Q: What does r2SCAN+rVV10 give for the (10-1) surface of Sc3AsTe (P21/m)?
A: The work function is 3.30 eV.

Q: What does r²SCAN give for the (210) surface plane of WRu2Be intermetallic (Fm-3m, no. 225)?
A: The work function is 4.29 eV.